DFT results

According to DFT-PBE, Si (0 0 1) [C2/m, monoclinic] (17.4 Å film, hydrogen-capped) has a γ (relative to bulk and molecular H2) of -0.053 J/m2.